Computed values

- VO2(M1) (space group P21/c): r²SCAN formation energy -2.62 eV/atom [experiment: formation enthalpy -716.1 kJ/mol (298 K)]